Computed values

Formula; Space group; Method; Result
C10H22Cl2CuN2; C2, No. 5; r²SCAN+rVV10; "N 2p PDOS per atom integrated over occupied states 3.2; band center ε_2p − E_VBM of occupied N states -5.30 eV; H 1s PDOS per atom integrated over occupied states 0.7; band center ε_1s − E_VBM of occupied H states -5.41 eV; Cu 3d PDOS per atom integrated over occupied states 9.4; band center ε_3d − E_VBM of occupied Cu states -2.41 eV"
NaU2O2Br6; Immm; r²SCAN+rVV10; "Br 4p PDOS per atom integrated over occupied states 5.3; band center ε_4p − E_VBM of occupied Br states -2.76 eV"
Sc3MgGa2; P4/mmm, No. 123; DFT (r2SCAN); "Sc 3d PDOS per atom integrated over occupied states 2.0; scandium 3d band centre (filled states only, Fermi level at zero) -1.54 eV; Ga 4s PDOS per atom integrated over occupied states 1.3; gallium 4s band centre (filled states only, Fermi level at zero) -6.67 eV; Ga 4p PDOS per atom integrated over occupied states 2.5; gallium 4p band centre (filled states only, Fermi level at zero) -2.49 eV"
Ag3GeO4; P-43n; DFT (r2SCAN); "Ag 4d PDOS per atom integrated over occupied states 9.7; silver 4d band centre (filled states only, Fermi level at zero) -2.81 eV; Ge 4s PDOS per atom integrated over occupied states 0.5; germanium 4s band centre (filled states only, Fermi level at zero) -8.07 eV; Ge 4p PDOS per atom integrated over occupied states 1.0; germanium 4p band centre (filled states only, Fermi level at zero) -5.22 eV"
Cs2IrCl2F4; I4/mmm, No. 139; r²SCAN+rVV10; "F 2p PDOS per atom integrated over occupied states 5.6; band center ε_2p − E_VBM of occupied F states -4.64 eV"
YMg2SnN; P4/mmm, No. 123; DFT (r2SCAN); "N 2p PDOS per atom integrated over occupied states 4.7; nitrogen 2p band centre (filled states only, Fermi level at zero) -4.01 eV"
AgRhIO6; P-31c; DFT (r2SCAN); "Ag 4d PDOS per atom integrated over occupied states 9.6; silver 4d band centre (filled states only, Fermi level at zero) -2.00 eV; Rh 4d PDOS per atom integrated over occupied states 7.0; rhodium 4d band centre (filled states only, Fermi level at zero) -2.94 eV; I 5p PDOS per atom integrated over occupied states 1.5; iodine 5p band centre (filled states only, Fermi level at zero) -7.41 eV"
BaAu4In2; I4/mmm, No. 139; DFT (r2SCAN); "In 5p PDOS per atom integrated over occupied states 2.4; indium 5p band centre (filled states only, Fermi level at zero) -3.83 eV"
Y2CoPdGe4; Amm2, No. 38; DFT (r2SCAN); "Y 4d PDOS per atom integrated over occupied states 2.1; yttrium 4d band centre (filled states only, Fermi level at zero) -2.64 eV; Co 3d PDOS per atom integrated over occupied states 8.0; cobalt 3d band centre (filled states only, Fermi level at zero) -1.73 eV; Pd 4d PDOS per atom integrated over occupied states 9.2; palladium 4d band centre (filled states only, Fermi level at zero) -4.21 eV"
ScNiIn; P-62m, No. 189; DFT (r2SCAN); "In 5p PDOS per atom integrated over occupied states 2.6; indium 5p band centre (filled states only, Fermi level at zero) -2.65 eV"
MnSb2F12; P-1, No. 2; r²SCAN+U+rVV10; "Mn 3d PDOS per atom integrated over occupied states 5.1; band center ε_3d − E_VBM of occupied Mn states -1.33 eV; Sb 5s PDOS per atom integrated over occupied states 0.6; band center ε_5s − E_VBM of occupied Sb states -8.88 eV; Sb 5p PDOS per atom integrated over occupied states 0.8; band center ε_5p − E_VBM of occupied Sb states -5.54 eV"
CaLaIr4Si4; P4/mmm; DFT (r2SCAN); "La 5d PDOS per atom integrated over occupied states 2.3; lanthanum 5d band centre (filled states only, Fermi level at zero) -3.27 eV; La 4f PDOS per atom integrated over occupied states 0.2; lanthanum 4f band centre (filled states only, Fermi level at zero) -2.47 eV; Ir 5d PDOS per atom integrated over occupied states 8.1; iridium 5d band centre (filled states only, Fermi level at zero) -3.70 eV"